Computed values

Calculations on the reaction Sn* + 4 F* + 3 CH3OH(g) → Sn vacancy + SnF(OCH3)3(g) + 3 HF(g) at a top Sn atom (originally bonded to 6 F) on SnF4(001) surface (1.65 nm^2 surface supercell) with RPBE//r²SCAN+rVV10 (remark: r2SCAN+rVV10 missed its lab check on which materials etch) yield an overall energy of reaction per atom etched of 2.45 eV.